Calculations on gaseous NbEtCl4 (name: tetrachloro(ethyl)niobium) with ωB97X-D3(BJ) yield a largest Cl-Nb-Cl angle of 167 degrees.